When an O vacancy in amorphous In2O3 (mean over sites) is calculated with HSE06 (relaxed in HSE06) + transition-state theory with r2SCAN prefactors (remark: a learned potential made the glass; not checked against measurements), the log10 of the lowest-barrier hop's rate per second (charge +2, the vacancy moves, at 100 °C) is 4.4, the log10 of the lowest-barrier hop's rate per second (charge +2, the vacancy moves, at 250 °C) is 6.8 and the log10 of the lowest-barrier hop's rate per second (charge +2, the vacancy moves, at 400 °C) is 8.1. We ran HSE06 + transition-state theory with r2SCAN prefactors on an O vacancy holding one H in amorphous In-Ga-Zn oxide (In:Ga:Zn = 4:2:3) (mean over sites) (remark: a learned potential made the glass; not checked against measurements; in r2SCAN it would probably ionise first at some sites) and found that its log10 of the lowest-barrier hop's rate per second (charge +1, H moves among the metals, at 100 °C) is -10.7, its log10 of the lowest-barrier hop's rate per second (charge +1, H moves among the metals, at 250 °C) is -3.9 and its log10 of the lowest-barrier hop's rate per second (charge +1, H moves among the metals, at 400 °C) is -0.1. We ran DD-PBE0 + transition-state theory with r2SCAN prefactors on V_O in a-In-Zn-O (In:Zn = 1:3) (site average) (remark: a learned potential made the glass; not checked against measurements) and found that its log10 of the lowest-barrier hop's rate per second (charge +2, the vacancy moves, at 100 °C) is 5.4, its log10 of the lowest-barrier hop's rate per second (charge +2, the vacancy moves, at 250 °C) is 7.6 and its log10 of the lowest-barrier hop's rate per second (charge +2, the vacancy moves, at 400 °C) is 8.8. We ran HSE06 + transition-state theory with r2SCAN prefactors on vacant O site in amorphous InGaZnO4 (3 K/ps quench) (site average) (remark: a learned potential made the glass; not checked against measurements) and found that its log10 of the lowest-barrier hop's rate per second (charge +2, the vacancy moves, at 100 °C) is 3.7, its log10 of the lowest-barrier hop's rate per second (charge +2, the vacancy moves, at 250 °C) is 6.4 and its log10 of the lowest-barrier hop's rate per second (charge +2, the vacancy moves, at 400 °C) is 7.8. We ran HSE06 (relaxed in HSE06) + transition-state theory with r2SCAN prefactors on an interstitial H2 molecule in amorphous In-Ga oxide (In:Ga = 1:5) (mean over sites beside voids) (remark: a learned potential made the glass; not checked against measurements) and found that its log10 of the lowest-barrier hop's rate per second (charge 0, from H2 to one H on metal and a hydroxyl, at 100 °C) is 1.7, its log10 of the lowest-barrier hop's rate per second (charge 0, from H2 to one H on metal and a hydroxyl, at 250 °C) is 4.7 and its log10 of the lowest-barrier hop's rate per second (charge 0, from H2 to one H on metal and a hydroxyl, at 400 °C) is 6.4. When an interstitial H2 molecule in amorphous Ga-Zn oxide (Ga:Zn = 2:1) (mean over sites beside voids) is calculated with HSE06 + transition-state theory with r2SCAN prefactors (remark: a learned potential made the glass; not checked against measurements), the log10 of the lowest-barrier hop's rate per second (charge 0, from H2 to one H on metal and a hydroxyl, at 100 °C) is 2.1, the log10 of the lowest-barrier hop's rate per second (charge 0, from H2 to one H on metal and a hydroxyl, at 250 °C) is 4.9 and the log10 of the lowest-barrier hop's rate per second (charge 0, from H2 to one H on metal and a hydroxyl, at 400 °C) is 6.3. When V_O in a-Ga-Zn-O (Ga:Zn = 1:1) (site average) is calculated with DD-PBE0 + transition-state theory with r2SCAN prefactors (remark: a learned potential made the glass; not checked against measurements), the log10 of the lowest-barrier hop's rate per second (charge +2, the vacancy moves, at 100 °C) is 2.3, the log10 of the lowest-barrier hop's rate per second (charge +2, the vacancy moves, at 250 °C) is 5.3 and the log10 of the lowest-barrier hop's rate per second (charge +2, the vacancy moves, at 400 °C) is 7.0. When amorphous indium gallium zinc oxide (In:Ga:Zn = 3:1:2 in atomic ratio) with interstitial hydrogen (site average) is calculated with HSE06 (relaxed in HSE06) + transition-state theory with r2SCAN prefactors (remark: a learned potential made the glass; not checked against measurements; only 8 of 28 sites gave a value; in r2SCAN it would probably ionise first at some sites; a larger cell would probably lower r2SCAN's barrier at most sites), the log10 of the lowest-barrier hop's rate per second (charge -1, from H on metal to a hydroxyl, at 100 °C) is -2.6, the log10 of the lowest-barrier hop's rate per second (charge -1, from H on metal to a hydroxyl, at 250 °C) is 1.9 and the log10 of the lowest-barrier hop's rate per second (charge -1, from H on metal to a hydroxyl, at 400 °C) is 4.5. We ran DD-PBE0 + transition-state theory with r2SCAN prefactors on an O vacancy holding one H in amorphous In-Ga oxide (In:Ga = 1:1) (mean over sites) (remark: a learned potential made the glass; not checked against measurements; in r2SCAN it would probably ionise first at some sites) and found that its log10 of the lowest-barrier hop's rate per second (charge +1, H moves among the metals, at 100 °C) is -8.0, its log10 of the lowest-barrier hop's rate per second (charge +1, H moves among the metals, at 250 °C) is -1.9 and its log10 of the lowest-barrier hop's rate per second (charge +1, H moves among the metals, at 400 °C) is 0.9. We ran HSE06 + transition-state theory with r2SCAN prefactors on interstitial H in amorphous In-Ga-Zn oxide (In:Ga:Zn = 1:1:4) (mean over sites) (remark: a learned potential made the glass; not checked against measurements; in r2SCAN it would probably ionise first at some sites) and found that its log10 of the lowest-barrier hop's rate per second (charge -1, H moves among the metals, at 100 °C) is 3.4, its log10 of the lowest-barrier hop's rate per second (charge -1, H moves among the metals, at 250 °C) is 6.1 and its log10 of the lowest-barrier hop's rate per second (charge -1, H moves among the metals, at 400 °C) is 7.7. When an O vacancy holding two H in amorphous In-Ga-Zn oxide (In:Ga:Zn = 5:1:6) (mean over sites) is calculated with HSE06 + transition-state theory with r2SCAN prefactors (remark: a learned potential made the glass; not checked against measurements; a larger cell would probably lower r2SCAN's barrier at some sites), the log10 of the lowest-barrier hop's rate per second (charge 0, from two H on metals to one H on metal and a hydroxyl, at 100 °C) is -3.2, the log10 of the lowest-barrier hop's rate per second (charge 0, from two H on metals to one H on metal and a hydroxyl, at 250 °C) is 1.6 and the log10 of the lowest-barrier hop's rate per second (charge 0, from two H on metals to one H on metal and a hydroxyl, at 400 °C) is 4.2. We ran HSE06 (relaxed in HSE06) + transition-state theory with r2SCAN prefactors on an O vacancy binding two H atoms in amorphous In-Zn-O (In:Zn = 2:1) (site average) (remark: a learned potential made the glass; not checked against measurements; in r2SCAN it would probably ionise first at some sites) and found that its log10 of the lowest-barrier hop's rate per second (charge 0, H moves among the metals, at 100 °C) is 1.0, its log10 of the lowest-barrier hop's rate per second (charge 0, H moves among the metals, at 250 °C) is 4.4 and its log10 of the lowest-barrier hop's rate per second (charge 0, H moves among the metals, at 400 °C) is 6.4. We ran HISS + transition-state theory with r2SCAN prefactors on an O vacancy holding two H in amorphous In-Ga-Zn oxide (In:Ga:Zn = 4:1:1) (site average) (remark: a learned potential made the glass; not checked against measurements; in r2SCAN it would probably ionise first at some sites; a larger cell would probably lower r2SCAN's barrier at most sites) and found that its log10 of the lowest-barrier hop's rate per second (charge 0, from two H on metals to H2, at 100 °C) is -7.5, its log10 of the lowest-barrier hop's rate per second (charge 0, from two H on metals to H2, at 250 °C) is -1.4 and its log10 of the lowest-barrier hop's rate per second (charge 0, from two H on metals to H2, at 400 °C) is 2.0. When (H2)_i in amorphous In–Ga–Zn–O (In:Ga:Zn = 2:3:1) (mean across sites adjacent to voids) is calculated with r2SCAN + transition-state theory (remark: a learned potential made the glass; not checked against measurements), the log10 of the lowest-barrier hop's rate per second (charge 0, from H2 to one H on metal and a hydroxyl, at 100 °C) is 4.5, the log10 of the lowest-barrier hop's rate per second (charge 0, from H2 to one H on metal and a hydroxyl, at 250 °C) is 6.5 and the log10 of the lowest-barrier hop's rate per second (charge 0, from H2 to one H on metal and a hydroxyl, at 400 °C) is 7.7. When H_i in amorphous Ga2O3 (site average) is calculated with HSE06 + transition-state theory with r2SCAN prefactors (remark: a learned potential made the glass; not checked against measurements), the log10 of the lowest-barrier hop's rate per second (charge +1, the proton moves to another O, at 100 °C) is 4.6, the log10 of the lowest-barrier hop's rate per second (charge +1, the proton moves to another O, at 250 °C) is 7.0 and the log10 of the lowest-barrier hop's rate per second (charge +1, the proton moves to another O, at 400 °C) is 8.4. When an O vacancy holding one H in amorphous Ga-Zn oxide (Ga:Zn = 1:5) (site average) is calculated with HSE06 (relaxed in HSE06) + transition-state theory with r2SCAN prefactors (remark: a learned potential made the glass; not checked against measurements), the log10 of the lowest-barrier hop's rate per second (charge +1, H moves among the metals, at 100 °C) is -5.8, the log10 of the lowest-barrier hop's rate per second (charge +1, H moves among the metals, at 250 °C) is -0.3 and the log10 of the lowest-barrier hop's rate per second (charge +1, H moves among the metals, at 400 °C) is 2.8.